First-principles data

* orthorhombic HgCaSrP$_2$ in #36, (100) surface plane, 8.5 Å film: PBEsol EA 3.2 eV